r2SCAN+rVV10 gives a random substitutional alloy of Zn<sub>0.5</sub>Cd<sub>0.5</sub>Te (No. 186) an E<sub>form</sub> of -0.51 eV/atom.
r2SCAN+rVV10 predicts that ordered HfSe<sub>1.5</sub>S<sub>0.5</sub> (No. 164) has an E<sub>form</sub> of -1.61 eV/atom.
r2SCAN meta-GGA gives a random substitutional alloy of Lu<sub>2</sub>Ru<sub>1.75</sub>Sn<sub>0.25</sub>O<sub>7</sub> (No. 227) an E<sub>form</sub> of -2.46 eV/atom.
r2SCAN meta-GGA predicts that a random substitutional alloy of MoIr<sub>0.233</sub>Rh<sub>0.767</sub> (No. 51) has an E<sub>form</sub> of -0.23 eV/atom.
r2SCAN meta-GGA gives a random substitutional alloy of LaLuO<sub>3</sub> (No. 206) an E<sub>form</sub> of -3.73 eV/atom.
r2SCAN meta-GGA gives low quartz (SiO<sub>2</sub>) an E<sub>form</sub> of -3.02 eV/atom. Experiment gives it a formation enthalpy of -910.7 kJ/mol (alpha quartz, single crystal, 298.15 K).
r2SCAN meta-GGA predicts that a random substitutional alloy of Lu<sub>0.25</sub>Bi<sub>0.75</sub>VO<sub>4</sub> (No. 88) has an E<sub>form</sub> of -2.39 eV/atom.
r2SCAN+rVV10 predicts that AgCu<sub>3</sub>In<sub>4</sub>Te<sub>8</sub> (No. 1) has an E<sub>form</sub> of -0.33 eV/atom.
r2SCAN meta-GGA predicts that SrAl<sub>4</sub>O<sub>7</sub> (No. 15) has an E<sub>form</sub> of -3.32 eV/atom.
r2SCAN meta-GGA gives a random substitutional alloy of In<sub>0.1</sub>Sc<sub>0.9</sub>TaO<sub>4</sub> (No. 13) an E<sub>form</sub> of -3.40 eV/atom.
r2SCAN+rVV10 gives PuHBrCl (R3m) an E<sub>form</sub> of -1.72 eV/atom.
r2SCAN meta-GGA predicts that a random substitutional alloy of Nb<sub>1.5</sub>Mo<sub>0.5</sub>O<sub>5</sub> (No. 15) has an E<sub>form</sub> of -2.67 eV/atom.
r2SCAN+rVV10 predicts that C<sub>8</sub>H<sub>8</sub>BiCl<sub>3</sub>N<sub>4</sub> (No. 2) has an E<sub>form</sub> of -0.18 eV/atom.
r2SCAN meta-GGA gives a random substitutional alloy of Cu<sub>2</sub>Zn<sub>0.5</sub>Mn<sub>0.5</sub>SiS<sub>4</sub> (No. 31) an E<sub>form</sub> of -0.69 eV/atom.
r2SCAN meta-GGA gives a random substitutional alloy of Ta<sub>0.722</sub>Cr<sub>0.278</sub>Si<sub>2</sub> (No. 180) an E<sub>form</sub> of -0.35 eV/atom.
r2SCAN+rVV10 predicts that a random substitutional alloy of Sn<sub>0.233</sub>Y<sub>0.767</sub>Te (No. 225) (remark: The cell didn't keep the structure that is given, since its atoms moved up to 1.5 Å from their sites, so its values are those of a distorted form) has an E<sub>form</sub> of -1.27 eV/atom.
r2SCAN meta-GGA gives A-site-ordered perovskite CaCu<sub>3</sub>Ru<sub>4</sub>O<sub>12</sub> an E<sub>form</sub> of -1.28 eV/atom.
r2SCAN+rVV10 gives Ni<sub>3</sub>Bi<sub>2</sub> (No. 164) an E<sub>form</sub> of 0.08 eV/atom.
r2SCAN meta-GGA gives a random substitutional alloy of W<sub>0.75</sub>Mo<sub>0.25</sub> (No. 229) an E<sub>form</sub> of 0.00 eV/atom.
r2SCAN meta-GGA predicts that a random substitutional alloy of Sc<sub>0.5</sub>Y<sub>0.5</sub>Si (No. 63) has an E<sub>form</sub> of -0.85 eV/atom.
r2SCAN meta-GGA predicts that a random substitutional alloy of Fe<sub>0.25</sub>Rh<sub>0.75</sub>Ga<sub>3</sub> (No. 136) has an E<sub>form</sub> of -0.36 eV/atom.
r2SCAN meta-GGA predicts that a random alloy of Mg0.5Zn0.5SiP2 (I-42d) has an E<sub>form</sub> of -0.45 eV/atom.
r2SCAN meta-GGA gives Ca<sub>3</sub>CoIrO<sub>6</sub> (No. 167) an E<sub>form</sub> of -2.23 eV/atom.
r2SCAN meta-GGA predicts that Zn(BF<sub>4</sub>)F (No. 15) has an E<sub>form</sub> of -2.85 eV/atom.